First-principles data

crystal	space group	system	theory	remark	substitution energy [eV]
trigonal SnZrNb2S8	P3m1	Al dopant on a Sn site (Al(Sn)), 1 in every 4 substituted	vdW-DF2	doubtful: it includes the strain energy of another functional's geometry	-1.7
monoclinic Pd3AuTe8	C2/m	As dopant on an Au site (As(Au)), 1 in every 4 substituted	hybrid DFT (HSE06)	doubtful: the cell isn't fully relaxed	0.4
Y2MnNi4P3	P-4m2	Fe substituting for Mn, 1 in 4	SevenNet-0 (machine-learned potential)	-	0.1
rhombohedral Nb3Ru4In	R-3m	vanadium dopant on a Nb site (8-fold site), 1 in every 12 substituted	DFT-PBEsol	-	0.1
211 MAX phase Ti2AlC	-	Au dopant on a Ti site (Au(Ti)), 1 in every 16 substituted	DFT-PBEsol	-	3.3
cubic CuBC4N4 (copper(I) tetracyanoborate)	P-43m	Br dopant on a Cu site (Br(Cu)), 1 in every 4 substituted	hybrid DFT (HSE06)	-	3.2
monoclinic MgZnSSe	Cm	Li dopant on a Zn site (Li(Zn)) (next to 1 S and 3 Se), 1 in every 8 substituted	DFT (r2SCAN)	-	0.6
Tl2ZrBr6	C2/m	Cd substituting for Tl, 1 in 8	hybrid DFT (HSE06)	doubtful: it includes the strain energy of another functional's geometry	1.6
tetragonal CaRh2GaSi	I4mm	In dopant on a Ga site (In(Ga)), 1 in every 5 substituted	SevenNet-0 (machine-learned potential)	-	0.8
rhombohedral Ga4AlP3As2	R3m	Si dopant on a Ga site (Si(Ga)) (site 1 of 4), 1 in every 16 substituted	SCAN+rVV10	doubtful: it includes the strain energy of another functional's geometry	1.5
tetragonal Zr4GaAl	P4/mcc	Zn dopant on a Ga site (Zn(Ga)), 1 in every 4 substituted	DFT (r2SCAN)	-	1.1
austenite (elemental iron)	-	Zn at a substitutional site (Zn(Fe)), 1 in every 27 substituted	r2SCAN+rVV10	-	-0.2
NbRh2Cu	P4/mmm	Li substituting for Cu, 1 in 8	SevenNet-l3i5 (machine-learned potential)	-	-0.1
monoclinic SrLa2InN	P2/m	Al dopant on an In site (Al(In)), 1 in every 6 substituted	hybrid DFT (HSE06)	-	0.8
triclinic Pb6STe5	P-1	Sb dopant on a Pb site (Sb(Pb)) (next to 1 S and 5 Te), 1 in every 12 substituted	DFT-PBEsol	doubtful	1.1
rutile VO2	P42/mnm	Lu substituting for V, 1 in 8	DFT-PBEsol	-	-1.8
monoclinic ScSb3S6	P2_1/m	P dopant on a S site (P(S)) (site 4 of 6), 1 in every 24 substituted	r2SCAN-L	doubtful: it includes the strain energy of another functional's geometry	2.1
CdZn3Se2Te2	P3m1	In substituting for Cd, 1 in 4	DFT (r2SCAN)	-	1.0
orthorhombic AuF2 (gold(II) fluoride)	Cmce	Zn dopant on an Au site (Zn(Au)), 1 in every 8 substituted	PET-OMat-S (machine-learned potential)	doubtful: it includes the strain energy of another functional's geometry	-3.3
monoclinic CN5H4Cl	Cc	Te dopant on a Cl site (Te(Cl)), 1 in every 4 substituted	DFT (r2SCAN)	doubtful: it includes the strain energy of another functional's geometry	3.3
monoclinic SnGe6Se3Te4	Cm	Cu dopant on a Sn site (Cu(Sn)), 1 in every 4 substituted	DFT (LDA)	doubtful: it includes the strain energy of another functional's geometry	1.0
monoclinic Co2Pd3Ni3	Cm	Al dopant on a Pd site (Al(Pd)) (next to 4 Co, 5 Ni and 3 Pd), 1 in every 9 substituted	PET-OMat-S (machine-learned potential)	-	-1.7
CuAl2-type AgIn2	-	Co dopant on an In site (Co(In)), 1 in every 16 substituted	MACE-MPA-0 (machine-learned potential)	-	1.1
tetragonal Sr5Bi2O2	P4/mmm	Ca dopant on a Sr site (Ca(Sr)) (14-fold site), 1 in every 20 substituted	DFT-PBEsol	-	-0.2